DFT results

According to HSE06 with spin–orbit coupling, electrons in X2-Lu2SiO5 (C2/c) has a thermopower S with 1e+18 carriers/cm³ at 900 K of -537 uV/K, a thermopower S with 1e+19 carriers/cm³ at 900 K of -340 uV/K and a thermopower S with 1e+20 carriers/cm³ at 900 K of -158 uV/K.
According to r2SCAN with spin–orbit coupling, electron transport in InAl2Sb3 (Cc) has a thermopower S with 1e+18 carriers/cm³ at 900 K of -673 uV/K, a thermopower S with 1e+19 carriers/cm³ at 900 K of -481 uV/K, a thermopower S with 1e+20 carriers/cm³ at 900 K of -288 uV/K and a thermopower S with 1e+21 carriers/cm³ at 900 K of -123 uV/K.
According to HSE06 with spin–orbit coupling, electrons in AgZn2GaTe4 (I-42m) has a thermopower S with 1e+18 carriers/cm³ at 900 K of -387 uV/K, a thermopower S with 1e+19 carriers/cm³ at 900 K of -210 uV/K and a thermopower S with 1e+20 carriers/cm³ at 900 K of -134 uV/K.
At the HSE06 with spin–orbit coupling level, hole carriers in ZrCoP (Pnma) shows a thermopower S with 1e+18 carriers/cm³ at 900 K of -29 uV/K, a thermopower S with 1e+19 carriers/cm³ at 900 K of -28 uV/K, a thermopower S with 1e+20 carriers/cm³ at 900 K of -22 uV/K and a thermopower S with 1e+21 carriers/cm³ at 900 K of 36 uV/K.
According to HSE06 with spin–orbit coupling, electron transport in ordered Hg0.4Cd0.4Zn0.2Te (I-4m2) has a thermopower S with 1e+18 carriers/cm³ at 900 K of -286 uV/K and a thermopower S with 1e+19 carriers/cm³ at 900 K of -136 uV/K.
At the HSE06 with spin–orbit coupling level, hole carriers in CaTiTeO6 (P312) (remark: The holes are so heavy that they may hop rather than move in bands, which the calculation assumes) shows a thermopower S with 1e+18 carriers/cm³ at 900 K of 868 uV/K, a thermopower S with 1e+19 carriers/cm³ at 900 K of 669 uV/K, a thermopower S with 1e+20 carriers/cm³ at 900 K of 471 uV/K and a thermopower S with 1e+21 carriers/cm³ at 900 K of 272 uV/K.
According to r2SCAN with spin–orbit coupling, electrons in Ca2ZnWN4 (Pmn21) has a thermopower S with 1e+18 carriers/cm³ at 900 K of -718 uV/K, a thermopower S with 1e+19 carriers/cm³ at 900 K of -520 uV/K, a thermopower S with 1e+20 carriers/cm³ at 900 K of -321 uV/K and a thermopower S with 1e+21 carriers/cm³ at 900 K of -127 uV/K.
According to r2SCAN with spin–orbit coupling, hole carriers in Ag2ZnAlF7 weberite (remark: The holes are so heavy that they may hop rather than move in bands, which the calculation assumes) has a thermopower S with 1e+18 carriers/cm³ at 900 K of 851 uV/K, a thermopower S with 1e+19 carriers/cm³ at 900 K of 653 uV/K, a thermopower S with 1e+20 carriers/cm³ at 900 K of 454 uV/K and a thermopower S with 1e+21 carriers/cm³ at 900 K of 253 uV/K.